Simulation summary

[PET-OMat-S (machine-learned potential)] PtZn₂Ge (space group P6₃/mmc), biaxially strained by +1.5% in the (0001) plane: V/N = 16.8 Å3/atom
[HSE06] Rh3Cu2 (space group R-3m): K_0 = 210 GPa
[PET-OMat-S (machine-learned potential)] LuAgCuAl (space group F4̄3m): VRH shear modulus G = 23.76 GPa, E_Hill = 65.66 GPa, C11 = 115.3 GPa, C12 = 81.46 GPa, C44 = 29.82 GPa, isotropic Poisson ratio (VRH) = 0.382
[HSE06] La₃Ni₂S₆ (space group I4/mmm), (001) biaxial strain, ε_∥ = +2.4%, ε_⊥ = 0 (remark: doubtful: this method may have relaxed the cell to another structure than the given one): N(E) within ~0.4 eV of E_F = 0.175 states/eV per atom